First-principles data

We ran DFT-r2SCAN on PtSi₂ [No. 225] and found that its atomic volume is 16.0 Å³ per atom.
We ran PET-OMAD-S (machine-learned potential) on WSe3 [Im-3] and found that its isotropic shear modulus μ (Hill approximation) is 43.41 GPa, its Hill-averaged Young's modulus is 109.5 GPa, its stiffness matrix element C11 is 129.8 GPa, its stiffness matrix element C12 is 49.57 GPa, its stiffness matrix element C44 is 45.78 GPa and its Voigt-Reuss-Hill Poisson ratio ν_VRH is 0.261.
When ordered In₀.₅Ga₀.₂₅Al₀.₂₅Sb [No. 82] is calculated with PET-MAD-S 1.6 (machine-learned potential), the ΔEf is -0.24 eV atom⁻¹.
When LiZn₉ [No. 123] is calculated with DFT-PBEsol, the min. optical phonon freq. at Γ (imag. as negative) is 24.15 1/cm.
When Al₂NP [No. 156] (at 2.5 GPa) is calculated with vdW-DF2, the atomic volume is 15.9 Å³ per atom.
When ordered Ga₀.₅Al₁.₅NP [No. 6] (+3% uniaxial strain parallel to [001]) is calculated with MACE-MPA-0 (machine-learned potential), the strain energy is 5.596 meV/atom and the tension-positive uniaxial stress is 3.973 GPa.
When ordered K₂Sr₂As₀.₅P₀.₅Bi [No. 107] is calculated with GW (G0W0@HSE06), the calculated energy gap is 1.40 eV.
When Si2MoWO10 [P-1] is calculated with DFT-PBEsol (remark: doubtful), the electron effective mass m* is 1.08 m_0.
When NiCoLa₂O₆ [No. 148] (applied [11-20]–[1-100] shear of +3.6%) is calculated with DFT-r2SCAN, the calculated energy gap is 0.36 eV.
We ran PBE0 on BiScO₃ [No. 9] ((001) plane strained biaxially by -1.5%) and found that its calculated smallest direct gap is 4.878 eV, its strain energy is 3.274 meV/atom and its direction-averaged in-plane stress σip (positive for tension) is -2.568 GPa.
We ran DFT-PBEsol on Cu2Al2Se3Te [C2] and found that its ΔEf is -0.51 eV atom⁻¹.
When In₃PBi₂ [No. 156] is calculated with DFT-PBEsol, the bulk elastic modulus is 41 GPa.
We ran DFT-r2SCAN on Zn₃Be₂S₄Se [No. 119] (remark: without LO-TO splitting) and found that its highest optical phonon frequency at Γ is 593 1/cm.
When InLu₃Mg₂ [No. 164] is calculated with DFT-PBEsol, the bulk elastic modulus is 55 GPa.
We ran DFT-PBEsol on Al₂GaAs₃ [No. 119] (at 1 GPa) (remark: without LO-TO splitting) and found that its highest optical phonon frequency at Γ is 388 1/cm.
We ran SevenNet-l3i5+D3(BJ) (machine-learned potential) on InCd₂AgS₄ [No. 121] (remark: without LO-TO splitting) and found that its highest optical phonon frequency at Γ is 304 1/cm.